Q: What does r²SCAN give for Ca2Pd5Cu2Ag [P4/mbm]?
A: The average volume per atom is 17 Å^3/atom.

Task: estimate the r²SCAN result for InGaSn$_6$ [P4/mmm, tetragonal].
Answer: average volume per atom 26 Å^3/atom

Q: What does r²SCAN+U give for Na$_4$CoPd$_3$O$_8$ [C2/m, monoclinic]?
A: The average volume per atom is 11 Å^3/atom.

Q: What does r²SCAN give for Rh$_2$GeP [P2$_1$/c, monoclinic]?
A: The average volume per atom is 14 Å^3/atom.

Q: What does r²SCAN give for Ni$_3$Ru$_2$Pt$_4$ [C2/m, monoclinic]?
A: The average volume per atom is 13 Å^3/atom.

Q: What does r²SCAN+rVV10 give for K$_3$Pu$_2$ZrTe$_6$ [C2/m, monoclinic]?
A: The average volume per atom is 35 Å^3/atom.

Q: What does r²SCAN+rVV10 give for CaInBi$_4$ [Cmcm, orthorhombic]?
A: The average volume per atom is 31 Å^3/atom.

Q: What does r²SCAN give for Mg$_3$Hf$_2$Zr$_2$ [Cmmm, orthorhombic]?
A: The average volume per atom is 23 Å^3/atom.

Task: estimate the r²SCAN result for YPdF$_6$ [P$\bar{1}$, triclinic].
Answer: average volume per atom 15 Å^3/atom

Q: What does r²SCAN+rVV10 give for Ba$_2$IrZnN [P4/mmm, tetragonal]?
A: The average volume per atom is 25 Å^3/atom.

Task: estimate the r²SCAN result for CaFeOSe [Pnma].
Answer: average volume per atom 19 Å^3/atom

Task: estimate the r²SCAN result for ZrFeCoP$_2$ [I$\bar{4}$m2, tetragonal].
Answer: average volume per atom 13 Å^3/atom